DFT results

Ca₂MnO₈Ti₂ in No. 12, (1 1 0) slab, 10.4 Å film
functional: optB88-vdW
electron affinity: 3.69 eV

IrCoSi2 in P21, (001) surface, 9.2 Å film
functional: GGA-PBE
surface energy: 1.48 J/m2

NbSeTe₃W, freestanding sheet
functional: GGA-PBEsol
energy of mixing from NbWSe4 and NbWTe4 as such sheets: 12.39 meV/atom

Fe2CoNi in I-4m2
functional: MACE-MPA-0 (machine-learned potential)
elastic constant C44: 112.5 GPa
Poisson's ratio (Hill average): 0.389

HfPt₂S₆ in No. 162, freestanding sheet, 1 layer
functional: HSE06@PBE
computed band gap: 2.42 eV

AsGa₃P₂ in No. 44, (0 1 0) slab, 5.9 Å film
functional: GGA-PBE
mean distance to the nearest neighbour: 2.388 Å
distance between the film's outermost nuclei: 4.361 Å
shortest distance between two atoms: 2.356 Å

SSeW in No. 6
functional: r²SCAN+D3(BJ)
lattice constant a: 5.595 Å
lattice constant b: 3.233 Å
lattice constant c: 12.78 Å
β of the conventional cell: 90.01 °

titanium(III) nitride, (1 1 0) slab, 7.4 Å film
functional: PET-OMat-S (machine-learned potential)
surface energy: 2.67 J/m2

GaBSb2 in R3m, neutral Sb vacancy (next to 3 B and 1 Ga), 28-atom cell
functional: r²SCAN
mean outward shift of the defect site's first shell of neighbours: -0.826 Å
largest shift of a host atom: 2.909 Å

ordered PtNiGe₀.₅Si₀.₅ in No. 156
functional: SevenNet-l3i5 (machine-learned potential)
lowest optical phonon at the zone centre (negative if imaginary): 73.51 cm⁻¹

Al₃As₂Sb in No. 156, neutral vacant Al site (Va_{Al}) (site 3 of 6), 48-atom cell, from the pure elements
functional: PBE+D3(BJ)
remark: doubtful: it includes the strain energy of another functional's geometry
formation energy: 2.99 eV

ordered Ga₀.₆Al₀.₄P in No. 8, (0 1 0) slab, 7.7 Å film
functional: PBE+D4
electron affinity: 4.24 eV